Calculated properties

[r2SCAN+rVV10] Ba2Bi2Ca2O(100) slab (space group I4/mmm), terminated by Ba2Bi2Ca2O over Ba2Bi2Ca2O, from the bulk band edges: ionization potential = 3.46 eV